Calculated properties

FeO2 (P4_2nm, no. 102), +0.8% axial strain in the [100] direction | MACE-MPA-0+D3(BJ) (machine-learned potential) | maximum phonon frequency at Γ (simulation cell): 476.1 1/cm | strain energy Es: -0.012 meV per atom | uniaxial stress (tension positive): 0.001 GPa
In2Ga3BP6 (Pmm2, no. 25) | GGA-PBEsol (remark: doubtful: the gap is so narrow that the bands may be inverted) | electron effective mass: 0.27 m_0
Cs2BaCd2Se4 (C2/m, no. 12), +2.4% axial strain in the [100] direction | r²SCAN (remark: without LO-TO splitting) | maximum zone-center phonon frequency (no LO-TO splitting): 192 1/cm
BePd2 (I4/mmm) | GGA-PBEsol | basal-plane ρλ: 8.019 10⁻¹⁶ Ω m² | c-axis resistivity–mean free path product: 10.05 10⁻¹⁶ Ω m²
Sr2CuZnO4 (P4/mmm, no. 123) | GGA-PBEsol | density of states N(E) averaged over approximately EF ± 0.2 eV: 0.084 states/eV per atom | G_Hill: 29.64 GPa | Young's modulus (Voigt–Reuss–Hill average): 78.95 GPa | C11: 182.7 GPa | C12: 50.57 GPa | C13: 31.66 GPa
Mg4PtCuGe2 (P-6m2, no. 187) | r2SCAN+SOC | calculated E_gap: 0.00 eV
Au4SnSb (P4mm, no. 99) | r²SCAN (remark: doubtful: it relaxed to a cell whose proportions differ from the given one's by over 8%) | bulk modulus B0: 98 GPa
PtLiZn (I4mm), on the lattice of PtAuZn | HISS | calculated E_gap: 0.00 eV
Cd2SnGeP4 (I-4), +1.2% biaxial strain in the (100) plane | GGA-PBEsol | cell volume per atom: 23.8 Å3/atom
ZrTa2MoB4 (Pmm2, no. 25) | HISS+SOC | calculated E_gap: 0.00 eV
ZnSe (R3m, no. 160), (0001) in-plane biaxial strain of +2%, no out-of-plane cell relaxation | HSE06 | lowest optical phonon frequency at Γ (imaginary shown as negative): 45.49 1/cm
Sr2CaSbBrCl2 (P4/mmm, no. 123) | GGA-PBEsol | mh* (harmonic average over directions): 0.309 m_0 | G_Hill: 19.18 GPa | Young's modulus (Voigt–Reuss–Hill average): 47.64 GPa | C11: 69.85 GPa | C12: 6.69 GPa | C13: 8.98 GPa